When substitutional Al on the Cd site at the (111) intrinsic stacking fault in CdTe in F-43m (in the q = +1 charge state) is calculated with r²SCAN, the aluminum Bader net charge at the nearest site to the fault plane is 2.00 e, the d_min(Al–X) at the site nearest the fault plane, X = any neighboring atom is 2.666 Å, the QTAIM charge of Al at a site remote from the fault is 2.00 e and the distance between Al and its closest neighboring atom, far from the fault is 2.666 Å. When gaseous WH6 (name: tungsten hexahydride) is calculated with PBE0-D3(BJ)//ωB97X-D3(BJ) (remark: not checked against measurements), the VIE is 10.75 eV, the AIE (cation rearranges) is 8.62 eV, the electron affinity at the fixed neutral geometry is 0.91 eV, the EA_ad is 1.42 eV and the E(neutral) − E(anion) at the anion's equilibrium geometry is 2.55 eV. We ran HSE06 + transition-state theory with a kT/h prefactor on a Si dangling bond back-bonded to three O atoms near the Si(001)/SiO2 interface, model 2 (2.6 Å into the amorphous SiO2 from interface 1, total charge 0, reaction: Si-H + HCl → Si-Cl + H2) (remark: one path at one site in one model; not checked against measurements) and found that its log₁₀ of the forward reaction rate (s⁻¹) including zero-point energy at 125 °C is -11.5, its log₁₀ of the forward reaction rate (s⁻¹) including zero-point energy at 400 °C is -1.3, its log10 of the ZPE-corrected reverse rate constant in s⁻¹ at 125 °C is -17.4 and its log10 of the ZPE-corrected reverse rate constant in s⁻¹ at 400 °C is -4.8. When the P21/c monoclinic phase of HfO2 with Sm dopants at 6.25% of cation sites and charge-neutralizing O vacancies at 1.56% of sites (unstressed, disorder represented by a single Hf30Sm2O63 quasirandom cell) is calculated with LDA (remark: not checked against measurements), the mean electronic dielectric constant is 4.91. We ran ωB97M-V//ωB97X-D3(BJ) on the gas-phase dissociative ionization e⁻ + nOctSH → CH3CH2CH2CH2CH2CH2CH2CH2 + SH⁺ + 2 e⁻ (parent molecule: 1-octanethiol) (remark: not checked against measurements) and found that its thermochemical onset at 0 K is 13.56 eV. When an In atom (neighbours O at 2.13, 2.16, 2.16 and 2.25 Å; nearest metal In at 3.29 Å; 2.28 Å from the defect) with the most spin in its sphere at an O vacancy (charge +1; the missing O was bonded to 2 In and 1 Ga; nearest metals In at 2.3 Å, In at 2.4 Å, Ga at 2.9 Å, In at 3.0 Å and Zn at 3.4 Å) in amorphous 2:3:1 indium-gallium-zinc oxide is calculated with r²SCAN (remark: not checked against measurements; a learned potential made the glass; it may ionize in a larger cell; this method's Ga and In couplings were 30 to 70% too small in two measured radicals; the isotropic part lacks core polarization; this form is never the stable one in HSE06), the A_iso(¹¹⁵In) is 5795 MHz, the A_min(¹¹⁵In) (hyperfine principal value of smallest magnitude) is 5739 MHz, the middle eigenvalue of the In-115 hyperfine matrix (ordered by magnitude) is 5745 MHz and the largest-magnitude eigenvalue of the In-115 hyperfine matrix is 5902 MHz. We ran rev-vdW-DF2//r2SCAN+rVV10 on trichloro(cyclopentadienyl)hafnium adsorbed on a full inhibitor layer of bis(dimethylamino)dimethylsilane (bound by SiMe2(NMe2)2 + H* → SiC4H12N* + C2H7N; 2.1 per nm²), less one molecule per cell, on amorphous SiO2 with 4.1×10¹⁴ OH/cm² (lateral cell area: 1.45 nm²) (remark: not checked against measurements; one patch of a glass that a learned potential made; the reference layer relaxed to a lower form; the slab has a lower form) and found that its ΔE_ads for the molecularly adsorbed state (negative = stable) is -0.67 eV. When the reaction HCl + GeH2(GeH3)2 → GeHCl(GeH3)2 + H2 in aqueous solution (undissociated solutes at 1 mol L⁻¹ in pure water, no explicit solvent molecules) is calculated with DLPNO-CCSD(T)/CBS//B3LYP-D4 plus ωB97M-V/SMD solvation (remark: checked against only a few measurements), the ΔG_rxn at 25 °C is -48.8 kJ mol⁻¹. When the reaction B (adatom) + Ge (top layer) → B (top layer) + Ge (adatom) (incorporation of an adatom) on 2×1 reconstruction of the clean Ge(001) surface (2.56 nm² slab cell) is calculated with r2SCAN+rVV10 (remark: includes a rearrangement of the surface), the average B–host bond length for B in the top layer is 2.12 Å. We ran GGA-PBEsol on the close-packed step with a triangular microfacet (type B) between (111) terraces of CoSi2 (fluorite structure, unreconstructed, terraces terminated by a complete Si-Co-Si trilayer, single-layer step, from vicinal (553) with terrace width 14.1 Å, third most stable edge termination in PBEsol at mid-range chemical potentials, lowest-coordinated atom 4-fold Co, Si deficit of 1 per period relative to bulk plus terraces, for the 8-fold coordinated Si atom (2.76 Å cutoff)) and found that its outward displacement from the bulk position normal to the vicinal surface is -0.12 Å and its average bond length change relative to bulk is -2.4 %. We ran LAK on r2SCAN geometries on an O atom (bonded to 3 In and 1 Zn; 3.06 Å from the defect) at interstitial H (charge -1; as a hydroxyl; nearest metals Zn at 2.6 Å, Ga at 2.6 Å, In at 2.8 Å, Ga at 2.9 Å and Zn at 3.3 Å) in amorphous 3:2:1 indium-gallium-zinc oxide (remark: such values missed their lab check; a learned potential made the glass; metals trap two of the electrons, and in HSE06 such forms are almost never as stable as charge +1; includes a lasting rearrangement of the glass) and found that its ¹⁷O quadrupole coupling C_Q (eQV_zz/h) is 1.62 MHz. We ran r²SCAN on a H_i center in rutile TiO2 (charge +1, Cs symmetry, local vibrational mode: the highest of 2, mainly a stretch of O-H) (remark: the perfect host has unstable modes in r2SCAN) and found that its fraction of the mode's kinetic energy localized on the defect's H atom is 0.94, its modal KE fraction (O neighbour, 0.98 Å from defect H) is 0.06 and its angle between the c axis and the displacement of the defect H atom is 90 degrees. We ran HSE06 (relaxed in HSE06) on N on O's site in amorphous InGaZnO4 (cooled at 3 K/ps) (at an O site originally bonded to Ga at 1.85 Å, Zn at 1.97 Å, Zn at 2.14 Å, In at 2.21 Å) (remark: a learned potential made the glass; not checked against measurements, and a related check on crystals missed; one site in one model; includes a lasting rearrangement of the glass) and found that its donor ionization energy (+/0) is 1.21 eV, its charge-state transition level (+/-) referenced to the VBM is 1.48 eV and its charge-state transition level (+/0) referenced to the VBM is 1.38 eV. When an O atom (bonded to 2 Ga and 1 Zn; 2.90 Å from the defect) at an O vacancy (charge +2; the missing O was bonded to 3 Ga; nearest metals Ga at 2.3 Å, Ga at 2.3 Å, Ga at 2.6 Å, Ga at 2.8 Å and Ga at 3.5 Å) in amorphous Ga-Zn oxide (Ga:Zn = 5:1) is calculated with HSE06 on r2SCAN geometries (remark: such values missed their lab check; a learned potential made the glass), the ¹⁷O quadrupole coupling C_Q (eQV_zz/h) is -3.84 MHz. When the reaction Ir(C2H4)2(acac)(g) + 7 HCOOH(g) → Ir(s) + 16 CO(g) + 29/2 H2(g) (acac: acetylacetonate) is calculated with rev-vdW-DF2 (remark: this method missed its lab check, putting depositions too far uphill), the ZPE-uncorrected reaction energy (electronic energies only) is 19.74 eV, the reaction free energy at 200 °C with each gas at 1 bar is 1.24 eV, the reaction free energy at 300 °C with each gas at 1 bar is -1.84 eV and the reaction free energy at 400 °C with each gas at 1 bar is -4.94 eV. When NH on the (111) surface of molybdenum is calculated with rev-vdW-DF2, the shortest N–Mo bond length between adsorbate and surface is 2.08 Å and the adsorbate N–H bond length is 1.03 Å. When the aqueous cleavage of the Ga-O bond of Ga(OH)2(H2O)-OIn(OH)2(H2O) (a cluster model of an oxide of In, Ga, Zn or Sn, such as IGZO or ITO) by oxalic acid (3 further explicit waters, etchant at 1 mol/L, a path on which the metal first binds the new group) is calculated with PBE0-D3(BJ)/SMD//B3LYP-D4 (remark: this method missed its lab check; the metal has fewer neighbors than in many solids, so may react far more easily than its film; the metal may hold too few waters; ωB97M-V's barriers on metals are below measured ones; forms with a further bridge, which can be much lower, were left out), the ΔG‡ at 25 °C (maximum rise in G from the reactants or any prior minimum) is 55.9 kJ mol⁻¹ and the log₁₀(k_TST/s⁻¹) per bond (25 °C, [etchant] = 1 M) is 3.0. When a free-standing (001) film of 12 cation layers cut from polar orthorhombic (Pca21) ZrO2 (polar axis c, with 1 × (F⁻ added on the positive face and O replaced by F on the negative face) per 27 Å² cell) is calculated with r2SCAN+rVV10 (remark: not checked against measurements), the E_surf (mean of both faces, relative to the crystal and free HF and H2O at 0 K) is 1.2 J/m^2, the energy with respect to the bulk monoclinic (P21/c) phase and isolated HF and H2O molecules at 0 K is 201.3 meV per cation, the relative energy of the parent bulk polymorph, referenced to bulk monoclinic P21/c is 34.8 meV per cation and the vacuum level difference between the polar faces (positive minus negative) is -0.66 eV. We ran CCSD(T)//PBE0-D3(BJ) on the gas-phase reaction MgF2 → MgF + F (remark: not checked against measurements) and found that its bond-breaking enthalpy at 298 K is 580.3 kJ mol⁻¹. When F on N's site in wurtzite GaN in P63mc (charge +2) is calculated with r²SCAN, the 3-atom average of the Ga net atomic charge (Bader) at 2.2 Å from the defect center is 1.62 e, the atoms-in-molecules (AIM) charge of one gallium atom 2.3 Å from the defect's center is 1.61 e and the 12-atom average of the N net atomic charge (Bader) at 3.2 Å from the defect center is -1.60 e. We ran LAK ΔSCF on r2SCAN geometries on an N atom (bonded to 6 Ti at 2.08 to 2.32 Å; 2.1 Å into the electrode from the electrode's outer plane) in a stack of TiN(001)/a-HfO2/TiN(001) (+5.2 O/nm²) (remark: atoms' shifts narrowly missed their lab check; one small model of the interface; the stack has a lower, rebuilt form) and found that its XPS binding energy of N 1s with respect to the Fermi level, calibrated to a single experimental line is 396.88 eV and its N 1s CLS vs. mean BE inside the electrode is -0.36 eV. When interstitial N in TiSi in Pnma (under 1 bar each of NH3 and H2, if no compound forms) is calculated with RPBE on rescaled r2SCAN geometries (remark: not checked against measurements), the log₁₀ ceq (dissolved N atoms per host atom, T = 100 °C) is -17.6, the log₁₀ ceq (dissolved N atoms per host atom, T = 400 °C) is -9.1 and the log₁₀ ceq (dissolved N atoms per host atom, T = 800 °C) is -5.0. When the reaction CH3OH* + Cl* → CH3O* + HCl* on Rh(111) precovered with 6.0 Cl per nm² (1.01 nm² cell) is calculated with rev-vdW-DF2, the breaking O-H bond distance at the TS is 2.03 Å, the forming H-Cl bond distance at the TS is 1.31 Å, the TS imaginary mode frequency with a frozen slab (absolute value) is 37 cm⁻¹, the transition-state net Bader charge of the adsorbate is -0.41 e and the E_ZPE(TS) − E_ZPE(IS) is -0.14 eV. When one In atom filling a single Si vacancy in the top atomic layer of the Si-terminated (011) facet of IrSi (shortest axis b, longest axis c) is calculated with r2SCAN+rVV10 on rescaled rev-vdW-DF2 geometries (remark: the same calculation in rev-vdW-DF2 missed its lab check on pure metals), the E_subst for In replacing Si, with μ(In) = E(InH3, gas) − (3/2)E(H2, gas) and μ(Si) = E(solid Si) per atom is -1.42 eV.